DFT results

Formula & Space group & System & Theory & Remark & Result \\
\hline
HfO2 & Pca2_1 & F_{O} defect, charge 0, spin 1/2, on the O site with 3 Hf at a mean 2.10 Å, about C1 symmetry, nucleus: Hf with 7 O at 2.06 to 2.22 Å, 3.38 Å from the atom with the most spin & PBEsol on HSE06 geometries & hardly checked against measurements for such a metal; this charge is never the stable one; the electron may be partly the host's own; the orbital term is left out, and may be large; the isotropic part lacks core polarization & isotropic component of the ¹⁷⁷Hf hyperfine tensor 28.8 MHz; ¹⁷⁷Hf anisotropic hyperfine parameter b (A∥ = a + 2b) -1.16 MHz \\
an isolated pair of neutral K and Xe atoms & - & lowest electronic state found, head-on collision, by centre-of-mass energy & scalar-relativistic LDA & not checked against measurements & minimum approach distance at an energy of 1 eV 2.603 Å; minimum approach distance at an energy of 3 eV 2.291 Å; minimum approach distance at an energy of 10 eV 1.919 Å; minimum approach distance at an energy of 30 eV 1.560 Å; minimum approach distance at an energy of 100 eV 1.183 Å; minimum approach distance at an energy of 300 eV 0.875 Å \\
the reaction Rh(EtCp)(chd)* + O* → Rh(chd)* + cyclo[C(CH2CH3)(O)CHCHCHCH]* on Rh(211) & - & chd: 1,3-cyclohexadiene & harmonic transition-state theory on optB88-vdW//rev-vdW-DF2 & the same calculation in rev-vdW-DF2 missed its lab check on barriers; a much lower path may exist; only an estimate, as no saddle converged & log10(kf/s⁻¹) at 200 °C, per site at unit coverages -12.8; log10(kf/s⁻¹) at 300 °C, per site at unit coverages -8.2; log10(kf/s⁻¹) at 400 °C, per site at unit coverages -4.9; log10 of the reverse rate coefficient in s⁻¹ per surface site at 300 °C, for unit coverages of the reacting species -12.6 \\
β-Si3N4 & - & H_{i}–Si_{N} pair, charge -1, spin 1/2, on the N site with 3 Si at a mean 1.74 Å, about C1 symmetry, nucleus: Si with 4 N at 1.70 to 1.74 Å, 4.05 Å from the atom with the most spin & HSE06 & this charge is never the stable one; the isotropic part lacks core polarization & ²⁹Si A-tensor principal component of least magnitude -16.5 MHz; intermediate-magnitude principal value of the ²⁹Si hyperfine tensor -16.9 MHz; ²⁹Si principal hyperfine coupling constant of largest magnitude -19.1 MHz \\
In4Sr & I4/mmm & r2SCAN structure & r²SCAN + Boltzmann transport with a constant relaxation time & this method missed its lab check on Hall coefficients for a constant mean free path; so anisotropic that a polycrystal's value can lie far from the mean & 295 K ordinary Hall coeff. (low field, B along a, − for electrons, + for holes) 1.86 ×10⁻¹⁰ m³/C; 295 K low-field ordinary Hall coefficient (B along c, electrons negative, holes positive) 8.94 ×10⁻¹⁰ m³/C; direction-averaged ordinary low-field Hall coefficient RH at 295 K (negative for electrons) 4.22 ×10⁻¹⁰ m³/C \\
gas-phase dissociative electron attachment e⁻ + SiCpF2 → SiF2⁻ + Cp & - & - & ωB97M-V//ωB97X-D3(BJ) & not checked against measurements & 0 K thermochemical threshold energy 0.62 eV \\
gas-phase reaction WCl6 + N2H4 → W(NH2NH)Cl5 + HCl & - & - & transition-state theory with Eckart tunneling on ωB97M-V//ωB97X-D3(BJ) & this method missed its lab check on rates & high-pressure-limit log₁₀(reaction efficiency per collision) at 100 °C -11.2; high-pressure-limit log₁₀(reaction efficiency per collision) at 200 °C -9.8; high-pressure-limit log₁₀(reaction efficiency per collision) at 300 °C -8.9; high-pressure-limit log₁₀(reaction efficiency per collision) at 400 °C -8.2 \\
SiO2 on the polar faces of 4H-SiC (model 2) & - & O atom (bonded to 2 Si at 1.63 to 1.64 Å with an angle of 125°; 3.1 Å from the defect's centre; 2.6 Å into the amorphous SiO2 from the interface at the Si face (0001) of 4H-SiC) at a Si dangling bond (backed by three C) with added F (charge 0; 0.1 Å into the 4H-SiC from the interface at the Si face (0001) of 4H-SiC) in a stack & HSE06 & one small model of the interface & oxygen partial atomic charge (IAO scheme, ground state) -0.91 e \\
Si0.75Ge0.25(001)-2×1 with H surface coverage, in-plane lattice constant fixed to that of Si (ε = −1.0%) & - & reaction GeH4(g) + H* → GeH3* + H2(g) (exchange with a surface group; the molecule's Ge atom gives one of its own H atoms to the leaving group, and takes the surface's) at a surface Si atom, 2.36 nm² cell & HSE06-D3(BJ)//r²SCAN+rVV10 & not checked against measurements; a higher saddle may lie on the way; one random arrangement of the alloy; other bonds change too & forward reaction barrier from the adsorbed state 2.15 eV; ETS − E(separated reactants) 1.84 eV; reverse barrier height with respect to the products in their adsorbed state 2.31 eV; energetic span δE, max(Ej − Ei) with state j after state i, desorption included 2.15 eV \\
CH3N(C)CH adsorbed on the Ru(0001) surface & - & - & optB88-vdW//rev-vdW-DF2 & the same calculation in rev-vdW-DF2 missed its lab check & formation energy (gas-phase references: CH4, NH3, H2) 3.17 eV \\
ZnSe & F-43m & coherent twin boundary on (111), a rotation twin, under 3% compressive strain along the plane's normal, counting the work against that constant stress & LDA on r²SCAN geometries & not checked against measurements & fault energy per unit area 16.0 mJ/m² \\
amorphous In-Ga-Zn-O (In:Ga:Zn = 2:2:1) & - & Ga atom (bonded to 4 O at 1.81 to 1.90 Å) (the higher in coupling of 2 such), defect-free, quenched sample 1 & HSE06 on r²SCAN geometries & such values missed their lab check; a learned potential made the glass & ⁷¹Ga quadrupolar coupling constant C_Q 17.5 MHz \\